HfZrO4 (Pc), Al on Hf's site next to Y on Hf's site, polar orthorhombic phase, Hf and Zr in alternate (001) planes, charge -2, atom: Al with 6 O at 1.90 to 2.05 Å, part of the defect; PBEsol ΔSCF on r2SCAN geometries (remark: such values missed their lab check, which had only other elements); Al 2p binding energy minus that of aluminum substituting for hafnium in charge state -1 -0.23 eV
o-Hf0.5Zr0.5O2(100)/a-Al2O3 heterostructure, Al atom (bonded to 5 O at 1.82 to 2.02 Å; 2.9 Å from the defect's centre; 2.3 Å into the amorphous Al2O3 from the interface) at interstitial O (charge 0; 4.1 Å into the amorphous Al2O3 from the interface) in a stack; HSE06 ΔSCF (remark: atoms' shifts narrowly missed their lab check; one small model of the interface; the alloy is an ordered stand-in; a lower structure may be missing; the frozen core made Al's shifts 12% off in test molecules); XPS binding-energy shift of Al 2p from the same atom's defect-free value -0.06 eV
α-alumina, Cl atom occupying an O lattice site next to a Mg atom occupying an Al lattice site, charge 0, atom: Al with 5 O at 1.78 to 2.01 Å and 1 Cl at 2.12 Å, 2.1 Å from the defect; PBEsol ΔSCF on r2SCAN geometries (remark: such values missed their lab check, which had only other elements); Al 2p core-electron binding energy shift (ΔCEBE) relative to the pristine lattice 0.06 eV
hexagonal La2O3 (P-3m1), Al on La's site next to Al on La's site, charge 0, atom: Al with 4 O at 1.77 to 1.86 Å and 1 Al at 2.65 Å, part of the defect; HSE06 ΔSCF on r2SCAN geometries (remark: such values missed their lab check, which had only other elements); Al 2p binding energy minus that of aluminum substituting for lanthanum in charge state 0 0.39 eV